Computed values

| Crystal | Space group | Functional | Result |
|---|---|---|---|
| Ca3Al2Ge2 | Immm | DFT-r2SCAN | D_calc 3.05 g/cm³; decomposition energy (negative if stable) -12 meV/atom; cohesion energy 3.64 eV atom⁻¹; density of states at the Fermi energy 0.25 per eV per atom |
| TiTaN2 | P4/mmm | DFT-r2SCAN | D_calc 10.56 g/cm³; decomposition energy (negative if stable) 154 meV/atom; cohesion energy 7.05 eV atom⁻¹; density of states at the Fermi energy 0.42 per eV per atom |
| ZnSiSe3 | I-42d | r2SCAN+rVV10 | D_calc 4.61 g/cm³; decomposition energy (negative if stable) 19 meV/atom; cohesion energy 3.54 eV atom⁻¹ |
| Ti3Ag3C2 | R-3m | DFT-r2SCAN | D_calc 7.24 g/cm³; decomposition energy (negative if stable) 21 meV/atom; cohesion energy 5.27 eV atom⁻¹; density of states at the Fermi energy 0.32 per eV per atom |
| Hg3In2 | I-43d | DFT-r2SCAN | D_calc 9.92 g/cm³; decomposition energy (negative if stable) 85 meV/atom; cohesion energy 1.17 eV atom⁻¹; density of states at the Fermi energy 0.44 per eV per atom |
| CsTaB2O6 | Pmn2_1 | DFT-r2SCAN | D_calc 4.90 g/cm³; decomposition energy (negative if stable) -19 meV/atom; cohesion energy 6.60 eV atom⁻¹ |
| La2GeI2 | R-3m | r2SCAN+D4 | D_calc 5.26 g/cm³; decomposition energy (negative if stable) -20 meV/atom |
| K2NaAu2 | P4_2/mnm | DFT-r2SCAN | D_calc 5.35 g/cm³; cohesion energy 2.16 eV atom⁻¹; density of states at the Fermi energy 0.295 per eV per atom |
| MnGeO4 | P2/c | DFT-r2SCAN | D_calc 5.79 g/cm³; decomposition energy (negative if stable) 34 meV/atom; cohesion energy 4.93 eV atom⁻¹ |
| Cu3Mn3O8 | P4_32_12 | r2SCAN+U | D_calc 5.61 g/cm³; decomposition energy (negative if stable) 8 meV/atom |
| Rb10Cu2Cd3Sn3Sb2 | Cmcm | DFT-r2SCAN | D_calc 4.02 g/cm³; decomposition energy (negative if stable) 32 meV/atom; cohesion energy 1.99 eV atom⁻¹ |
| YAlSi2 | Cmcm | r2SCAN+rVV10 | D_calc 3.92 g/cm³; cohesion energy 4.85 eV atom⁻¹; density of states at the Fermi energy 0.451 per eV per atom |
| CaAu2Si2 | I4/mmm | DFT-r2SCAN | D_calc 8.63 g/cm³; decomposition energy (negative if stable) -3 meV/atom; cohesion energy 4.15 eV atom⁻¹; density of states at the Fermi energy 0.26 per eV per atom |
| PtPaSe | P4/nmm | r2SCAN+rVV10 | D_calc 13.05 g/cm³; decomposition energy (negative if stable) 36 meV/atom; cohesion energy 6.57 eV atom⁻¹; density of states at the Fermi energy 0.60 per eV per atom |
| Rb4Sr3Bi(CO3)4SF3 | Pmm2 | rev-vdW-DF2 | D_calc 3.90 g/cm³; decomposition energy (negative if stable) 27 meV/atom |
| Mg2InO(OH)3 | P21/m | HSEsol | D_calc 3.92 g/cm³; decomposition energy (negative if stable) 70 meV/atom |